First-principles data

[PBEsol] Ta5Rh2 (I4/mmm): average volume per atom = 16.6 Å³/atom
[PBEsol] K2BrCl (Cmmm): lowest zone-center optical phonon frequency (negative if imaginary) = 15.75 1/cm, orientationally averaged electronic relative permittivity εr,∞ = 1.972, n_avg (long-wavelength limit, mean over directions) = 1.404
[PBEsol+DMFT] HfMoZrCN2 (Cmcm), P = 16 GPa: max. long-lived d moment (PM state) = 0.424 Bohr magnetons, largest instantaneous d-electron local moment = 1.750 Bohr magnetons, QP mass enhancement = 1.294
[PET-OMAD-S (machine-learned potential)] Sr3Zn3Bi2AsH3 (R3): polycrystalline transverse sound velocity = 2.004 km/s, elastic-constant Debye temperature TD = 242.0 K